Computed values

1. SrAuScSe3 (P21/m): r2SCAN elastic constant (C44) 26.1 GPa, elastic constant (C55) 17.9 GPa, elastic constant (C66) 40.7 GPa, elastic constant (C15) -6.7 GPa, elastic constant (C25) 3.2 GPa, elastic constant (C35) 6.2 GPa
2. Br1 Mg1 O2 Sb1 (P2_1/m): r²SCAN+rVV10 electron density of states mass 2.7 m_e, effective density of conduction states at 300 K 1.1e+20 per cm³, distance to the next conduction band 0.30 eV, hole mass 0.87 m_e, hole density of states mass 1.2 m_e, effective density of valence states at 300 K 3.2e+19 per cm³
3. Al2 Bi1 Te4 (P4/nnc): r²SCAN+rVV10 shifted to the HSE06 gap refractive index at long wavelengths 3.09, electronic permittivity 9.58, refractive index at 589 nm 3.71, birefringence at long wavelengths 0.287, birefringence at 589 nm 0.619, onset of direct absorption at 1 per μm 2.41 eV
4. V4Cr3Co (Pmmm): r2SCAN interband ε2 (3 eV) 29, interband ε2 (5 eV) 9.8
5. Ca2Pt3AgGe4 (P-4m2): r2SCAN permittivity at 633 nm (ε1) -11, permittivity at 633 nm (ε2) 13
6. Ag2 Ba5 N2 (C2/m): r²SCAN+rVV10 mean Bader basin volume (Ba) 36.9 Å³, mean Bader basin volume (Ag) 40.6 Å³, mean Bader basin volume (N) 23.7 Å³
7. SrAg2SeS (I4cm): r²SCAN+rVV10 electron density of states mass 0.24 m_e, effective density of conduction states at 300 K 2.9e+18 per cm³, distance to the next conduction band 0.79 eV, hole mass 0.89 m_e, hole density of states mass 5.3 m_e, effective density of valence states at 300 K 3.1e+20 per cm³
8. CeNi2Ge2 (I4/mmm): r2SCAN largest spin moment within a sphere 0.80 μB
9. Au2 Cu1 Ta1 (P4mm): r2SCAN mean Bader charge (Ta) 1.00 e, mean Bader charge (Cu) -0.20 e, mean Bader charge (Au) -0.40 e
10. C14H19BF2O3 (P-1): r²SCAN+rVV10 energy above hull 107 meV/atom, cohesive energy 4.82 eV/atom, density 1.51 g/cm³
11. K2 O8 W1 (R-3c): r2SCAN hole mass (along c) 47 m_e
12. Pr3 Sn1 (Pm-3m): r2SCAN elastic constant (C11) 71.0 GPa, elastic constant (C12) 35.6 GPa, elastic constant (C44) 30.9 GPa
13. SrCu4TiO(PO4)4 (P4212): r²SCAN+U calculated least direct gap 2.58 eV
14. Ba3In2Sn3 (Cmcm): r2SCAN states at the Fermi level 0.23 per eV per atom
15. Au5 Pd1 Sc6 (Cmmm): r2SCAN width of hyperbolic range 0.00 eV, mean interband ε2 from 800 to 2500 nm 18
16. Ca1 O20 P7 Y1 (C2/c): r2SCAN volume 15.1 Å³/atom